DFT results

r2SCAN+D3(BJ) predicts that Ga4SiGeSe2 in I-4 (remark: doubtful) has a static relative permittivity of 14.6.

HSE06 gives Zr2TaNb5S12 in P1 a volume per atom of 21.2 Å3/atom.

r2SCAN gives φ-AgIn2 (-1.5% equibiaxial strain in (110)) a D(E) averaged from about 0.2 eV below to about 0.2 eV above EF of 0.378 states/eV per atom, a strain energy of 0.926 meV/atom and an average in-plane normal stress (+ tensile, − compressive) of -0.579 GPa.

LDA predicts that Cs2BiOF5 in I4mm has a volume per atom of 20.5 Å3/atom.